DFT results

PBEsol predicts that a neutral missing zinc atom in orthorhombic Mg2ZnO3 in Immm (biaxial ε∥ = +1.5% in (001) ({110} in cubic indices), 30 atoms/cell) has an average nearest-neighbor outward relaxation at the defect site of 0.130 Å and a largest displacement of a host atom of 0.177 Å.

PBE predicts that a neutral missing aluminum atom (site 1 of 2) in trigonal Ga2AlAs3 in P3m1 (supercell of 36 atoms) has an average nearest-neighbor outward relaxation at the defect site of -0.219 Å and a largest displacement of a host atom of 0.273 Å.

r²SCAN predicts that a neutral missing tin atom (site 1 of 2) in orthorhombic AgCu5Sn2 in Pmm2 (supercell of 32 atoms) has an average nearest-neighbor outward relaxation at the defect site of -0.126 Å and a largest displacement of a host atom of 0.349 Å.

PBE gives a neutral missing tin atom (site 2 of 2) in rhombohedral MgCdSn2O6 in R3 (supercell of 40 atoms) an average nearest-neighbor outward relaxation at the defect site of 0.279 Å and a largest displacement of a host atom of 0.459 Å.

r²SCAN+D3(BJ) predicts that a neutral Ta vacancy in TaMoS3Te in P3m1 (24-atom cell) has an average nearest-neighbor outward relaxation at the defect site of 0.063 Å and a largest displacement of a host atom of 0.089 Å.

PBEsol gives a neutral missing hafnium atom (next to 6 C) in monoclinic Hf5C2N3 in C2/m (supercell of 30 atoms) an average nearest-neighbor outward relaxation at the defect site of 0.099 Å and a largest displacement of a host atom of 0.099 Å.

rev-vdW-DF2 predicts that a neutral missing tellurium atom (site 2 of 3) in trigonal ordered MoS0.5Te1.5 in P3m1 (supercell of 24 atoms) has an average nearest-neighbor outward relaxation at the defect site of -0.091 Å and a largest displacement of a host atom of 0.117 Å.

PBE gives a neutral missing germanium atom (next to 2 Ge and 2 Si) in orthorhombic Si3Ge2Sn in Imm2 (supercell of 30 atoms) an average nearest-neighbor outward relaxation at the defect site of -0.602 Å and a largest displacement of a host atom of 2.128 Å.

PBEsol gives neutral antisite germanium on the silicon sublattice in tetragonal Si4Ge3C in P-42m ((001)-oriented, in-plane biaxial strain of -3%, supercell size 32 atoms) an average nearest-neighbor outward relaxation at the defect site of 0.057 Å and a largest displacement of a host atom of 0.069 Å.

PBEsol gives a neutral missing oxygen atom in matlockite-type samarium oxychloride (supercell of 24 atoms) an average nearest-neighbor outward relaxation at the defect site of 0.166 Å and a largest displacement of a host atom of 0.177 Å.

PBE gives a neutral Ni vacancy (next to 12 Ni) in Fe2Ni3 in R-3m (35-atom cell) an average nearest-neighbor outward relaxation at the defect site of -0.017 Å and a largest displacement of a host atom of 0.025 Å.

r²SCAN gives a neutral missing hafnium atom (site 2 of 2) in monoclinic ordered Hf0.6Zr0.4N in C2/m (supercell of 30 atoms) an average nearest-neighbor outward relaxation at the defect site of 0.110 Å and a largest displacement of a host atom of 0.116 Å.

r²SCAN predicts that neutral antisite carbon on the silicon sublattice in tetragonal Ge2SiC in P-4m2 (supercell of 32 atoms) has an average nearest-neighbor outward relaxation at the defect site of -0.260 Å and a largest displacement of a host atom of 0.264 Å.

PBE+D3(BJ) gives a neutral missing sulfur atom (site 4 of 4) in trigonal WSSe in P3m1 (supercell of 36 atoms) an average nearest-neighbor outward relaxation at the defect site of -0.041 Å and a largest displacement of a host atom of 0.042 Å.

PBE+D3(BJ) gives a neutral S vacancy (site 1 of 3) in HfTaS3Se in P3m1 (24-atom cell) an average nearest-neighbor outward relaxation at the defect site of -0.052 Å and a largest displacement of a host atom of 0.079 Å.

r²SCAN predicts that a neutral missing nitrogen atom (site 3 of 6) in monoclinic InAl5N6 in Cm (supercell of 36 atoms) has an average nearest-neighbor outward relaxation at the defect site of 0.024 Å and a largest displacement of a host atom of 0.143 Å.